DFT results

With r²SCAN, we obtain for Nb2Ti2CN3 [P2/m] an average nearest-neighbor distance at the 6-coordinate Ti site of 2.176 angstrom.
With r²SCAN, we obtain for TiCs2Cl4Br2 [C2/m] an average nearest-neighbor distance at the 6-coordinate Ti site of 2.411 angstrom.
Calculations on HfTi2S6 [R-3] (on the lattice of HfZr2S6) with r2SCAN+D3(BJ) yield an average nearest-neighbor distance at the 6-coordinate Ti site of 2.478 angstrom.
Calculations on Ti2SnSe6 [C2/m] with rVV10 yield an average nearest-neighbor distance at the 6-coordinate Ti site of 2.607 angstrom.
Calculations on TiNbVN3 [Cm] with r²SCAN yield an average nearest-neighbor distance at the 6-coordinate Ti site of 2.148 angstrom.
With HSE06+D3, we obtain for ZrTiBr8 [P2] an average nearest-neighbor distance at the 6-coordinate Ti site of 2.526 angstrom.